DFT results

At the PBEsol on HSE06 geometries level, Cl at the O position complexed with an interstitial H atom in baddeleyite (ZrO2) (charge +1, spin 1/2, on the O site with 3 Zr at a mean 2.09 Å, about C1 symmetry, nucleus: Zr with 6 O at 2.11 to 2.27 Å and 1 Cl at 2.44 Å, with the most spin) (remark: not checked against measurements; this charge is never the stable one) shows a quadrupole coupling eQVzz/h of ⁹¹Zr of -33.6 MHz. At the r²SCAN+rVV10 + harmonic transition-state theory on rescaled rev-vdW-DF2 geometries and vibrations level, inward transport of sulfur atoms at the (110)-oriented tantalum surface (S at 1.6 at./nm², from its strongest binding site on the surface to its strongest within 2.15 Å below it) (remark: not checked against measurements; the saddle leads to a state with a displaced host atom) shows a log10 of the rate constant in s⁻¹ (200 °C) of -23.8, a log10 of the rate constant in s⁻¹ (300 °C) of -17.5 and a log10 of the rate constant in s⁻¹ (400 °C) of -13.1. According to LAK on r²SCAN geometries, an In atom (bonded to 6 O; 3.97 Å from the defect) at an O vacancy holding one H (charge -1; as H on metal; the missing O was bonded to 1 In, 1 Ga and 1 Zn; nearest metals In at 1.9 Å, Ga at 2.0 Å, Zn at 2.4 Å, In at 2.5 Å and Ga at 3.0 Å) in amorphous In-Ga-Zn oxide (In:Ga:Zn = 3:2:1) (remark: such values missed their lab check, which had only other elements; a learned potential made the glass; it may ionize in a larger cell; metals trap two of the electrons, and in HSE06 such forms are almost never as stable as charge +1; includes a lasting rearrangement of the glass; the sign means little, as η is near 1) has a quadrupole coupling C_Q of ¹¹⁵In of -209 MHz. At the HSE06 on r²SCAN+rVV10 geometries level, rock salt GaN with Li on 4.17% of the cation sites and Hf on 8.33% of the cation sites (stress-free, one quasi-random Ga42Hf4Li2N48 cell) (remark: this method missed its lab check) shows a calculated band gap (counting any defect levels) of 2.28 eV. According to r²SCAN + defect scattering theory, an interstitial O atom complexed with a Nb vacancy in NbSi2 (No. 180) (remark: not checked against measurements; another form has nearly the same energy) has a residual resistivity in the dilute limit (averaged over directions) of 70.3 μΩ cm per at.%, a residual resistivity in the dilute limit (along a) of 88.6 μΩ cm per at.% and a residual resistivity in the dilute limit (along c) of 33.7 μΩ cm per at.%. At the PBEsol ΔSCF on r²SCAN+rVV10 geometries level, an F atom (bonded to Si of the surface; F-surface Si 1.58 Å; one of 2 alike) of the adsorbed product of the step WF5* → WF4* + F* (earlier: WF6 dissociates at its bond to F) on clean β-Si3N4(0001) surface (θ = 0.67 nm⁻²) (remark: not checked against measurements; the surface is metastable, as it has a lower form; the product may have lower forms) shows a core-level F 1s binding-energy shift (relative to F bonded to W in gaseous WF6) of -1.79 eV. At the r²SCAN-D4//ωB97X-D3(BJ) level, the reactant complex of the gas-phase abstraction Pt(CH3)2(cod) + O → Pt(CH2)(CH3)(cod) + OH (triplet; cod: 1,5-cyclooctadiene) (remark: not checked against measurements) shows an enthalpy at 298 K relative to the separated reactants of -108.5 kJ/mol. According to HSE06 ΔSCF, an O atom (bonded to 2 Si at 1.62 to 1.68 Å with an angle of 129°; 2.1 Å from the defect's centre; 5.3 Å into the amorphous Si4O5N2 from the other interface) at a Si dangling bond (backed by two N and one O) with added Cl (charge 0; 4.2 Å into the amorphous Si4O5N2 from the interface) in a stack of Si(001) with an overlayer of Si4O5N2 (remark: atoms' shifts narrowly missed their lab check; one small model of the interface) has a core-level O 1s binding-energy shift (relative to the mean line inside the amorphous Si4O5N2 without the defect) of 0.52 eV. At the LAK with a full core hole on r²SCAN geometries level, an O atom (neighbours Ga at 1.88 Å (which has 4 O), Zn at 1.93 Å (4 O), Zn at 2.09 Å (4 O), Zn at 2.10 Å (4 O); 1.54 Å from the defect) at an O vacancy (charge +2; the missing O was bonded to 1 Ga and 3 Zn; nearest metals Zn at 1.8 Å, Zn at 2.1 Å, Zn at 2.3 Å, Ga at 2.5 Å and Zn at 3.2 Å) in amorphous Ga-Zn oxide (Ga:Zn = 1:5) (1 eV broadening, energy scale calibrated to ZnO's measured peak) (remark: such values missed their lab check; a learned potential made the glass) shows an onset of the O K-edge absorption (where the cross-section reaches 0.25 Mb) of 532.19 eV, a centroid of the O K-edge absorption (over 528 to 548 eV) of 538.61 eV, a peak energy of the O K-edge absorption (1st of 2 peaks) of 534.3 eV and a peak energy of the O K-edge absorption (2nd of 2 peaks) of 540.6 eV. According to r²SCAN, an O atom (bonded to 4 Zn at 1.91 to 2.03 Å) in non-crystalline In-Zn oxide of metal composition In:Zn = 1:5 (undefected host, quenched structure no. 4) (remark: such values missed their lab check; a learned potential made the glass) has a quadrupole coupling C_Q of ¹⁷O of 2.69 MHz and a field-gradient asymmetry η of 0.42. At the r²SCAN+rVV10 level, the etch step (*Ge)(*Si)(*SiH)GeH + H2O2(g) → (*Ge)(*Si)GeH(OH) + *SiH(OH) (H2O2 breaking the Ge-Si dimer bond) on (2×1)-reconstructed Si0.5Ge0.5(100) surface with each dimer atom terminated by one hydrogen atom (reacting Ge (pre-reaction bonds Ge–H 1.54, Ge–Si 2.40/2.46, Ge–Ge 2.44 Å), 2.46 Å bond broken, 1.22 nm² slab cell) (remark: one random arrangement of the alloy) shows a change in the cell's outward dipole (after the step, with any gaseous product gone, from the surface before the step) of -0.01 e Å. According to optB88-vdW//rev-vdW-DF2, the reaction N2H4* → 2 NH2* on Ir(211) precovered with 12.8 F per nm² (1.09 nm² cell) (remark: not checked against measurements; the layer rearranges into a higher form than its reference, and a lower one may exist) has a reaction energy (each species adsorbed separately) of 0.01 eV.